DFT results

clean (110) surface of molybdenum, surface Mo atom (bonded to 10 Mo, and to N of the adsorbate; 0.1 Å above the adsorbate-free surface's top heavy atom) beside intact adsorbed NH3, coverage 0.89 per nm² by PBEsol ΔSCF on r2SCAN+rVV10 geometries => core-level Mo 3d5/2 binding energy (from the Fermi level, calibrated to one measured line) 227.82 eV, core-level Mo 3d5/2 binding-energy shift (relative to the substrate's own line) -0.07 eV